According to dielectric-dependent range-separated hybrid r²SCAN, nitrogen occupying one selenium site in a single layer of 2H-WSe2 in vacuum with both in-plane lattice constants reduced by 2% has a most stable charge state for E_F at midgap of -1 e, a highest accessible stable charge state q of 0.00 e and a q_min (stable charge states) of -1 e.